First-principles data

CaZnSi (space group P-6m2), pair: Si Zn / PET-MAD, in a cluster expansion on structures that the potential relaxed and DFT didn't (remark: not scaled to DFT) / chemical ordering energy from a cluster expansion fitted to a machine-learning potential and rescaled to DFT 52 meV/atom